We ran rev-vdW-DF2 on an adlayer of tmm on Al/Ru-terminated RuAl(110) (1.01 nm² cell, tmm: trimethylenemethane) (remark: not checked against measurements) and found that its adlayer formation energy per adsorbate at 1.0/nm², with gaseous CH₄ and H₂ as reference states is 2.73 eV, its adlayer formation energy per adsorbate at 2.0/nm², with gaseous CH₄ and H₂ as reference states is 2.80 eV, its adlayer formation energy per adsorbate at 3.0/nm², with gaseous CH₄ and H₂ as reference states is 2.95 eV and its adlayer formation energy per adsorbate at 3.9/nm², with gaseous CH₄ and H₂ as reference states is 3.32 eV.

When gaseous SnH(OH)2 (name: hydridodihydroxotin) is calculated with r²SCAN-D4//ωB97X-D3(BJ) (remark: not checked against measurements), the VIE is 8.58 eV, the adiabatic ionization energy (AIE) is 7.76 eV, the vertical EA is 1.53 eV, the AEA is 2.25 eV and the vertical photodetachment energy of the anion is 2.98 eV.

When the reaction SiHCl* → Si* + HCl(g) (elimination from an adsorbed fragment; the group's Cl leaves with one of its own H atoms) bridging neighbouring atoms of two dimers in one row (Ge and Ge) on Ge-monolayer-covered Si(001)-(2×1), H-terminated except at the reaction site (periodic surface cell, 2.36 nm²) is calculated with transition-state theory on HSE06-D3(BJ)//r²SCAN+rVV10 with a CCSD(T) cluster correction (remark: not checked against measurements), the log₁₀ of the first-order rate constant for barrier crossing at 400 °C, in s⁻¹ is -6.9, the log₁₀ of the first-order rate constant for barrier crossing at 600 °C, in s⁻¹ is -2.1, the log₁₀ of the first-order rate constant for barrier crossing at 800 °C, in s⁻¹ is 0.9 and the log₁₀ of the first-order rate constant for barrier crossing at 1000 °C, in s⁻¹ is 3.0.

We ran PBE0-D3(BJ)//ωB97X-D3(BJ) on the gas-phase dissociative electron attachment e⁻ + SnH3Me → SnH2Me⁻ + H (remark: not checked against measurements) and found that its 0 K thermochemical threshold energy is 1.46 eV.